Simulation summary

We ran LAK on r²SCAN geometries on an O atom (bonded to 1 In, 1 Ga and 1 Zn at 1.83 to 2.11 Å) (the lower in coupling of 2 such) in low-density non-crystalline InGaZnO4 (mass density 5.53 g/cm³) (no defects, quench #4) (remark: such values missed their lab check; a learned potential made the glass) and found that its ¹⁷O QCC (C_Q) is 3.95 MHz.